Calculated properties

Formula, Space group, Theory, Shear modulus G [GPa], Elastic modulus [GPa], Poisson's ratio σ, Calculated density [g/cm^3], Inverse volume compressibility [GPa], A^U
Gd₂SrO₄, Fd3̄m, r²SCAN, 38.7, 104, 0.34, 6.36, 111, 0.75